## Sr$_{2}$Pd$_{3}$AuGa$_{4}$ (P$\bar{4}$m2)
r2SCAN results
density of states within about 0.4 eV of the Fermi level: 0.476 states/eV per atom

## MnGaAl$_{2}$ (I4/mmm)
PBEsol+SOC results
density of states within about 0.2 eV of the Fermi level: 0.350 states/eV per atom
largest spin moment on one atom: 2.042 μB
largest orbital moment on one atom, in size: 0.011 μB

## Pt$_{3}$TeS$_{2}$Se$_{3}$ (Cm), 2D form, 1 ML
r2SCAN results
remark: doubtful
ionization energy: 5.61 eV

## FeGaGe (Fddd), Sn substituting for Ge, 25% Sn
r2SCAN results
density of states within about 0.4 eV of the Fermi level: 0.463 states/eV per atom
spin polarisation near the Fermi level: -17.72 %
net spin moment of the cell: 6.249 μB
largest spin moment on one atom: 1.970 μB